Simulation summary

Formula, Symmetry, System, Method, Electronic contribution to the dielectric constant as entered in AMSET
AgZnGaS3, I-42d, "temperature: 600, bands: hse06, carriers: electrons, doping: 19", perturbation theory (r2SCAN), 6.0